formula; space group; functional; result
cubic MgNi4Ag; #216; r²SCAN; "mean Bader charge on magnesium atoms 1.63 e; mean Bader charge on nickel atoms -0.34 e; mean Bader charge on silver atoms -0.26 e"
monoclinic C14H10Cl2N4; #15; r2SCAN+rVV10; "energy above the convex hull 366 meV atom⁻¹; cohesive energy Ec 5.06 eV per atom; ρ 1.60 g/cc"
MnPdSb6; C2/m; r2SCAN+rVV10; "⟨V_Bader⟩(Mn) 13.7 Å³; ⟨V_Bader⟩(Pd) 20.3 Å³; ⟨V_Bader⟩(Sb) 29.2 Å³"
orthorhombic Na4AuTl; #69; r²SCAN; "C11 51.6 GPa; C12 14.9 GPa; C13 9.3 GPa; C22 32.5 GPa; C23 6.3 GPa; C33 48.2 GPa"
monoclinic Sc5NbN6; #12; r²SCAN; "distance between the nearest niobium and nitrogen atoms 2.19 Å; distance between the nearest scandium and nitrogen atoms 2.23 Å"
VSbSe4; C2/m; r2SCAN+rVV10; "distance between the nearest vanadium and selenium atoms 2.55 Å; distance between the nearest antimony and selenium atoms 2.68 Å"
monoclinic Ag5BiS5; #12; HSE06; calculated band gap including spin-orbit coupling 0.00 eV
orthorhombic Ra2AgF8; #71; r²SCAN; "energy above the convex hull 34 meV atom⁻¹; cohesive energy Ec 3.86 eV per atom; ρ 6.64 g/cc; formation energy E_f calculated with spin–orbit coupling (SOC) -2.691 eV per atom"